Formula; Symmetry; Case; Theory; Remark; Result
TiRh5Ga4(101); #123; film thickness 11.5 Å; OFR2; -; density of states within about 0.2 eV of the Fermi level 0.533 states/eV per atom
Cs2LiRhCl6; #164; sulfur-for-chlorine substitution, on 1 of 18 sublattice sites; HSE; -; "lattice constant a 7.310 Å; lattice constant c 6.143 Å; mean distance from the doped site to its 2 nearest neighbours 2.396 Å; change in volume per atom 0.388 %"
Pb5GeSe6; P-62m; -; HSE12s; doubtful: the cell and its end members may not have kept one structure; energy of mixing from PbSe and GeSe in the P63/mmc structure 14.47 meV/atom
Cs6Sn2BiSb5; #1; -; GGA-PBEsol; doubtful: it relaxed to a cell whose proportions differ from the given one's by over 8%; energy of formation -0.39 eV per atom